First-principles data

Within HSE06-D3(BJ)//r2SCAN+rVV10, the etch step (*Si)3Si(CH3) + HF(g) + H2O(g) → (*Si)2SiF(CH3) + *SiH + H2O(g) (HF breaking the Si-Si back bond, with H2O as the proton's relay) on Si(111), with one CH3 on each top Si atom (1.15 nm² cell) (remark: not checked against measurements; a better way to the gas may need less) is found to have a desorption energy of the gas-phase product of 0.21 eV.
Within HSE06-D3(BJ)//r2SCAN+rVV10, the etch step *Ga + *NH + HF(g) + H2O(g) → *Ga-F + *NH-H + H2O(g) (HF splitting its H-F bond over Ga and NH, with H2O as the proton's relay) on GaN(10-10) with coadsorbed NH2 (one on each surface Ga) and H (one on each surface N) (computational cell spanning 0.99 nm² in the surface plane) (remark: not checked against measurements; a better way to the gas may need less) is found to have a desorption energy of the gas-phase product of 0.86 eV.
Within r2SCAN+rVV10, the reaction O-Co(C5H5)* + H2 → O-CoH* + CpH (co-reactant's ligand exchange; following O-H* + CoCp2 → O-Co(C5H5)* + CpH; the grafted Co is bonded to one O and one OH of the surface) on α-cristobalite SiO2(101) surface with a single-silanol density of 4.9 nm⁻² (cell cross-section 1.63 nm² parallel to the surface) (remark: not checked against measurements; the reference surface isn't in its lowest form) is found to have a desorption energy of the gaseous product of 1.15 eV.
Within HSE06-D3(BJ)//r2SCAN+rVV10, the etch step (*N)2(*NH)SiF + HF(g) + H2O(g) → (*N)(*NH)SiF2 + *NH + H2O(g) (HF breaking the Si-N back bond (to *N), with H2O as the proton's relay) on amorphous Si3N4 with 4.3 F and 4.3 NH per nm² (at the Si that starts bonded to F at 1.59, N at 1.69, N at 1.80 and N at 1.84 Å, whose 1.80 Å bond breaks, 1.16 nm² cell) (remark: not checked against measurements; a better way to the gas may need less; a ligand bridges two atoms, which the equation doesn't show; its edge-sharing tetrahedra may be unusually reactive; one patch of a glass that a learned potential made; one site of one small amorphous model; the surface is metastable, as it has a lower form) is found to have a desorption energy of the gas-phase product of 0.48 eV.